Simulation summary

[HSE] alpha-aluminium oxide, Cl-on-O substitution complexed with a La-on-Al substitution (remark: Cl_O–La_Al(-1) is lower with its parts further apart; the host may rearrange around Cl_O–La_Al(-1)): ε(+/-) − E_v = 7.88 eV, E_c − ε(+/-) = 0.23 eV
[HSE] alpha-quartz silicon dioxide, N-on-O substitution complexed with an O-site vacancy (remark: N_O–v_O(+1) is lower with its parts further apart; N_O–v_O(0) is lower with its parts further apart): metastable ε(+/0) − E_v = 3.87 eV, metastable E_c − ε(+/0) = 3.94 eV
[r2SCAN with spin–orbit coupling] VSnSb [Fmmm]: magnetocrystalline anisotropy energy per unit volume = 0.25 MJ/m³, magnetocrystalline anisotropy (MCA) = 0.098 meV per magnetic atom
[r2SCAN+rVV10] GeS (germanium monosulfide) [P3m1]: 1D u_rms(Ge) at 0 K = 0.050 Å, 1D u_rms(S) at 0 K = 0.057 Å
[r2SCAN+U] Cr0.5Fe1.5O3 [R-3c], chemically disordered alloy: net spin magnetic moment per atom = 0.00 μB/atom, deviation from Vegard's law, (V − V_Vegard)/V_Vegard = 0.0 %
[r2SCAN with spin–orbit coupling] CaCoZn3 [Cmcm]: magnetocrystalline anisotropy energy per unit volume = 0.14 MJ/m³, magnetocrystalline anisotropy (MCA) = 0.073 meV per magnetic atom
[r2SCAN+rVV10] Fd-3m Bi2Sn2O7(110)/P-4m2 AlInAs2(100) [zincblende (110)]: interface dipole = -0.32 eV
[r²SCAN] La4Pt5Au2 [P2/m]: principal EFG component V_zz at the Au site = 37.0 ×10²¹ V/m², quadrupole asymmetry parameter for gold = 0.88, magnitude of e²qQ/h at the Au site = 489 MHz, highest zero-field quadrupole resonance frequency of the Au nuclei = 275 MHz
[r2SCAN with spin–orbit coupling] Fe2Ni3Rh3 [Pmmm]: magnetocrystalline anisotropy energy per unit volume = 1.05 MJ/m³, magnetocrystalline anisotropy (MCA) = 0.13 meV per magnetic atom, μ₀H_K = 2.1 T, magnetic hardness parameter √(K/(μ₀M_s²)) = 0.90, theoretical limit of the magnetic energy product (BH)_max = 324 kJ/m³
[r²SCAN] Rb3Li2HgF8 [P-3m1]: magnitude of e²qQ/h at the Hg site = 45.0 MHz, highest zero-field quadrupole resonance frequency of the Hg nuclei = 22.5 MHz
[HSE] monoclinic gallia, Zr-on-Ga substitution complexed with an O-site vacancy: binding energy for (Zr_Ga–V_O)• formed from Zr_Ga• + V_O× (isolated defects minus complex) = -0.51 eV, binding energy for (Zr_Ga–V_O)× formed from Zr_Ga• + V_O× + e⁻ (isolated defects minus complex) = -0.40 eV
[r2SCAN with spin–orbit coupling] MgTiI4 [P2/m]: titanium orbital moment m_orb for the [1 0 −0.21] spin direction = -0.009 μ_B
[r²SCAN] Cu2HgSiTe2S2 [C2]: magnitude of e²qQ/h at the Hg site = 123 MHz, highest zero-field quadrupole resonance frequency of the Hg nuclei = 64.0 MHz
[r2SCAN+rVV10 and r2SCAN] Rb3BAs2 [C2/c]: hole-polaron mass m_pol = 5.9 m_e
[r2SCAN with spin–orbit coupling] LaFeRuGe2 [I-4m2]: iron orbital moment m_orb for the [1 0 0.02] spin direction = 0.085 μ_B, ruthenium orbital moment m_orb for the [1 0 0.02] spin direction = 0.005 μ_B, m_orb(Fe) for M ∥ b = 0.083 μ_B, m_orb(Ru) for M ∥ b = 0.006 μ_B
[r²SCAN] HfPt2Cu [P4/mmm]: principal EFG component V_zz at the Hf site = 9.15 ×10²¹ V/m², magnitude of e²qQ/h at the Hf site = 745 MHz, highest zero-field quadrupole resonance frequency of the Hf nuclei = 160 MHz, principal EFG component V_zz at the Pt site = -19.2 ×10²¹ V/m², quadrupole asymmetry parameter for platinum = 0.00
[DD-RSH-CAM] Sr3WO6 (tristrontium tungstate) [P21/c], O-site vacancy (remark: further charges may be stable; From another starting structure this defect rearranged the whole cell, so a lower form exists, its energies are upper limits, and its levels may be wrong): E_c − ε(+/0) = 1.26 eV
[r²SCAN] Fe5Ir4 [I4/mmm]: principal EFG component V_zz at the Ir site = -4.34 ×10²¹ V/m², quadrupole asymmetry parameter for iridium = 0.63, magnitude of e²qQ/h at the Ir site = 85.7 MHz, highest zero-field quadrupole resonance frequency of the Ir nuclei = 45.6 MHz
[r²SCAN] Li2CuHgF8 [C2/m]: magnitude of e²qQ/h at the Cu site = 129 MHz, highest zero-field quadrupole resonance frequency of the Cu nuclei = 64.4 MHz, principal EFG component V_zz at the Hg site = 16.8 ×10²¹ V/m², quadrupole asymmetry parameter for mercury = 0.13, magnitude of e²qQ/h at the Hg site = 157 MHz, highest zero-field quadrupole resonance frequency of the Hg nuclei = 78.8 MHz
[DD-RSH-CAM] orthorhombic calcium metagermanate perovskite, Ca on the Ge site (remark: further charges may be stable): ε(0/-) − E_v = 1.79 eV, E_c − ε(0/-) = 3.39 eV
[r²SCAN] YbOs2Si2 [I4/mmm]: principal EFG component V_zz at the Os site = 22.7 ×10²¹ V/m², quadrupole asymmetry parameter for osmium = 0.02, magnitude of e²qQ/h at the Os site = 472 MHz, highest zero-field quadrupole resonance frequency of the Os nuclei = 236 MHz
[r²SCAN] CsCr4VSe8 [P-1]: depth of the other spin channel's band edge below the valence band maximum = 0.37 eV, conduction band edge splitting ΔE_c between spin channels = 0.62 eV
[r2SCAN+rVV10 with HSE06 band edges] film of F-43m ZnS(110) on R-3m GeSb2Te4(0001) (remark: this method missed its lab check): conduction band offset (ZnS relative to GeSb2Te4) = 1.36 eV
[r2SCAN+rVV10] Ag2HgSiTeSe3 [Cm]: quadrupole asymmetry parameter for silicon = 0.72